DFT results

We ran r²SCAN on trigonal WNb$_2$CrN$_4$ in P$\bar{3}$m1 (remark: not the ground state; doubtful: it includes the strain energy of another functional's geometry) and found that its ΔE$_f$ is -0.88 eV atom⁻¹.

When cubic NbCo in Pm$\bar{3}$m is calculated with GGA-PBE, the theoretical band gap is 0.00 eV.

When tetragonal Ni$_2$NCl in P$\bar{4}$m2 is calculated with PET-OMat-S (machine-learned potential), the lowest zone-center optical phonon frequency (negative if imaginary) is 118.5 cm-1.

When WTiV2O8 in P2/m (at 8 GPa) is calculated with GGA-PBE, the electronic density of states near the Fermi level (within about 0.4 eV) is 0.456 states/eV per atom, the spin polarization near E$_F$ is 74.33 % and the highest spin magnetic moment among all atomic sites is 1.337 μB.

We ran AM05 on hexagonal ScTe in P6$_3$/mmc (+3% uniaxial strain along [0001], other dimensions held) and found that its theoretical band gap is 0.00 eV.

When SnSi7 in R3 is calculated with CHGNet 0.3.0 (machine-learned potential) (remark: without LO-TO splitting), the top zone-centre optical mode is 335 cm-1.

We ran HSE06+D3(BJ)-ATM on LaTiAl2O6 in I-42m (at 1.5 GPa) and found that its theoretical band gap is 2.41 eV.

We ran GGA-PBE on orthorhombic Ga$_3$N$_2$P in Imm2 and found that its cell volume per atom is 14.4 A^3/atom.

We ran GFN1-xTB (tight binding) on rhombohedral ordered Ge$_{0.1}$Si$_{0.9}$ in R3m (-2.25% biaxial strain in the (0001) plane) and found that its cell volume per atom is 21.5 A^3/atom.

When hexagonal WC in P6$_3$mc (on the lattice of WN) is calculated with PET-MAD-S 1.6 (machine-learned potential), the modulus of rigidity (Hill average) is 62.04 GPa, the Young's modulus E in the Hill approximation is 175.1 GPa, the elastic stiffness coefficient c$_{11}$ is 514.6 GPa, the elastic stiffness coefficient c$_{12}$ is 203.3 GPa, the elastic stiffness coefficient c$_{13}$ is 208.1 GPa and the elastic stiffness coefficient c$_{33}$ is 734.5 GPa. Measurements on unstrained WC (P-6m2) find a shear modulus of 280 GPa and a Young's modulus of 704 GPa.

We ran GGA-PBEsol on orthorhombic tridymite (SiO$_2$) in C222$_1$ (-2% biaxial strain in the (001) plane) and found that its theoretical band gap is 5.60 eV. When unstrained SiO2 (phase not stated) is measured, the band gap is 9.0 eV (indirect).

We ran r²SCAN on ordered ReSe1.5Te0.5 in P3m1, no. 156 (remark: doubtful: it includes the strain energy of another functional's geometry) and found that its ΔE$_f$ is -0.01 eV atom⁻¹.

When tetragonal SnWO$_5$ in I4mm is calculated with GGA-PBEsol (remark: doubtful), the m$_e$* is 1.09 m₀.

We ran PET-MAD-S 1.6 (machine-learned potential) on Zr4CAs4 in I4/mmm (+3% biaxial strain in the (001) plane) and found that its strain energy E$_s$ is 21.48 meV per atom and its mean in-plane stress σ$_∥$ (positive = tensile) is 4.367 GPa.

When LaLuAl2O6 in I-42m (+3.6% uniaxial strain along [001]) is calculated with GGA-PBEsol, the m$_e$* is 0.71 m₀.

When monoclinic ordered Si$_{0.5}$Ge$_{0.5}$ in Pm is calculated with GGA-PBE, the lattice parameter a is 6.508 angstrom, the b-axis lattice constant is 3.943 angstrom, the c-axis lattice parameter is 6.829 angstrom, the D$_{calc}$ is 3.817 g/cc, the average distance from each atom to its closest neighbor is 2.404 angstrom and the conventional unit cell angle β is 90.02 °.

We ran GGA-PBEsol on monoclinic ordered Mg$_{0.75}$Zn$_{0.25}$O in Cm and found that its cell volume per atom is 11.1 A^3/atom.

When rhombohedral PdCo$_3$ in R$\bar{3}$m (-1.5% biaxial strain in the (0001) plane) is calculated with MEAM (force field), the strain energy E$_s$ is 6.606 meV per atom and the mean in-plane stress σ$_∥$ (positive = tensile) is -6.024 GPa.

When hexagonal BN in P6$_3$/mmc (started as NiAs type) is calculated with GW (G0W0 from PBE), the theoretical band gap is 1.96 eV. In the lab, BN (hexagonal, P63/mmc) shows a band gap of 5.8 eV (direct).

We ran GGA-PBE on tetragonal Sr$_3$FeWO$_7$ in I4mm and found that its cell volume per atom is 13.9 A^3/atom.

We ran rev-vdW-DF2 on CuSn3O4 in P4mm and found that its D$_{calc}$ is 5.995 g/cc, its average distance from each atom to its closest neighbor is 2.136 angstrom, its lattice parameter a is 3.844 angstrom, its c-axis lattice parameter is 9.065 angstrom and its mean distance between the copper site and the 4 closest atoms is 1.955 angstrom.

We ran SevenNet-0 (machine-learned potential) on orthorhombic KSbCuO$_3$ in Imm2 and found that its ΔE$_f$ is -0.91 eV atom⁻¹.

We ran GGA-PBE on orthorhombic InTaO$_4$ in Cmmm (-2% biaxial strain in the (100) plane) and found that its maximum distance from In to its first-shell neighbors is 2.200 angstrom and its (100) out-of-plane strain is 0.788 %.

When HfZrO4 in P-4m2 (-0.8% biaxial strain in the (001) plane) is calculated with GGA-PBE, the strain energy E$_s$ is 2.746 meV per atom and the mean in-plane stress σ$_∥$ (positive = tensile) is -4.496 GPa.

When orthorhombic LiScO$_2$ in Pnma is calculated with GGA-PBEsol, the D$_{calc}$ is 3.021 g/cc, the average distance from each atom to its closest neighbor is 1.996 angstrom, the lattice parameter a is 6.172 angstrom, the b-axis lattice constant is 4.183 angstrom, the c-axis lattice parameter is 7.146 angstrom and the mean distance between the scandium site and the 4 closest atoms is 2.035 angstrom.

When orthorhombic MgHgSeTe in Pmm2 (on the lattice of MgMnSeTe) is calculated with r²SCAN, the harmonic mean of the directional hole effective masses is 0.238 m₀.

When tetragonal CeLaCo$_2$Si$_2$ in P4mm (+1% biaxial strain in the (001) plane, other dimensions held) is calculated with GGA-PBEsol, the average distance from each atom to its closest neighbor is 2.534 angstrom, the shortest Co–X distance (X in the first shell) is 2.310 angstrom and the maximum distance from Co to its first-shell neighbors is 2.339 angstrom.

We ran GGA-PBEsol on LaCuHf2O6 in P4/mmm (on the lattice of LaCuTi2O6) and found that its m$_e$* is 0.42 m₀.

We ran r²SCAN on monoclinic VCuCl$_2$F in C2/m and found that its cell volume per atom is 17.8 A^3/atom.

When tetragonal BaTe$_2$ in I4/mcm (+1% biaxial strain in the (001) plane) is calculated with GGA-PBEsol, the cell volume per atom is 37.6 A^3/atom.

When rhombohedral SbFe$_3$O$_6$ in R3 is calculated with revPBE, the total magnetic moment per atom is 0.39 Bohr magnetons per atom.

We ran PBE+U on orthorhombic GdTeF in Pnma and found that its lattice parameter a is 10.89 angstrom, its b-axis lattice constant is 4.293 angstrom and its c-axis lattice parameter is 6.777 angstrom.